First-principles data

compound; symmetry; method; result; experimental value
Mn2Au; I4/mmm; r²SCAN; "density 10.88 g/cm³; energy above competing phases -74 meV/atom; cohesive energy 3.64 eV/atom; states at Fermi level 0.24 per eV per atom"; -
2H-WS2; -; r2SCAN+rVV10; "density 7.58 g/cm³; energy above competing phases -916 meV/atom; cohesive energy 5.77 eV/atom"; density = 7.5 g/cm³ (hexagonal, 298 K), cohesive energy = 5.78 eV per atom
ReMnGe2; R3; r²SCAN; "density 10.96 g/cm³; energy above competing phases 61 meV/atom; cohesive energy 4.65 eV/atom; states at Fermi level 0.42 per eV per atom"; -
HfMn2C2; P63/mmc; r²SCAN; "density 9.19 g/cm³; energy above competing phases 221 meV/atom; cohesive energy 5.87 eV/atom; states at Fermi level 0.36 per eV per atom"; -
YNbO3; Pnma; r²SCAN; "density 5.98 g/cm³; energy above competing phases -25 meV/atom; cohesive energy 7.12 eV/atom"; -
Sc2O3; R-3c; r²SCAN; "density 3.92 g/cm³; energy above competing phases 37 meV/atom; cohesive energy 7.14 eV/atom"; Sc2O3 (Ia-3): density = 3.864 g/cm³ (powder, given as specific gravity), cohesive energy = 7.07 eV per atom (heats of formation)
CsFeMoO5; Pnma; r²SCAN; "density 3.58 g/cm³; energy above competing phases 34 meV/atom; cohesive energy 5.19 eV/atom"; -
YMg2O2(PO4); P-1; r2SCAN+rVV10; "density 3.98 g/cm³; energy above competing phases 67 meV/atom; cohesive energy 6.02 eV/atom"; -